When trigonal Ti3S4Te2 [P3m1] is calculated with HSE06+D3(BJ), the computed band gap Eg is 0.00 eV. When monoclinic Zn2Mg3Se5 [C2/m] is calculated with r²SCANh, the computed band gap Eg is 1.44 eV. When CsCl-type LaCd [Pm-3m] is calculated with HSE06, the computed band gap Eg is 0.00 eV. When rhombohedral GaVO3 [R-3] is calculated with HSE06, the computed band gap Eg is 2.52 eV. When triclinic WSc5YO12 [P1] is calculated with DD-r²SCANH, the computed band gap Eg is 5.41 eV. We ran OFR2 on monoclinic MgP4 [P2_1/c] and found that its computed band gap Eg is 0.66 eV. When Hg6S5Se [Pmm2] is calculated with GGA-PBEsol, the computed band gap Eg is 0.00 eV. When orthorhombic Hg3ZnSe4 [Amm2] is calculated with HSE06, the computed band gap Eg is 0.29 eV. Measurements on unstrained BN (hexagonal, P63/mmc) find a band gap of 6.4 eV (approximate). When h-BN (+3% shear, axes [1-100] and [0001]) is calculated with LDA, the computed band gap Eg is 3.98 eV. When tetragonal AlCd2NaS4 [I-42m] is calculated with DSH, the computed band gap Eg is 3.84 eV. We ran SCAN+rVV10 on Na2H6PtO6 [P-3] and found that its computed band gap Eg is 3.11 eV. We ran r²SCAN+rVV10 on TlSe-type InGaTe2 [I4/mcm] (at 1 GPa) and found that its computed band gap Eg is 0.00 eV. When tetragonal ZnMgTe2 [P-4m2] (1/1 SL) is calculated with LDA, the computed band gap Eg is 1.57 eV. When tetragonal Al2PdZr2 [P4/mbm] is calculated with HISS, the computed band gap Eg is 0.00 eV. When orthorhombic RhZnScO4 [Imma] is calculated with HSE06, the computed band gap Eg is 2.63 eV. When orthorhombic Lu4P3Sb [Cmmm] is calculated with PBEsol+SOC, the computed band gap Eg is 0.00 eV.